First-principles data

MgMo₂O₄ (space group Fd3̄m, cubic) / r²SCAN+U / bulk over shear modulus 3.68 / longitudinal sound speed 6.26 km/s / transverse sound speed 2.80 km/s / mean sound speed 3.15 km/s / Debye temperature 409 K / minimum lattice thermal conductivity 1.3 W/(m K)
Bi₂₅FeO₃₉ (space group R3, rhombohedral) / r²SCAN+U / site moments (Fe) 3.76 μB